hybrid DFT (HSE06) gives silver at the arsenic position in AsCu3S4 (I-42m) (1 of 4 replaced) a density of states N(E) averaged over approximately E_F ± 0.4 eV of 0.264 states/eV per atom.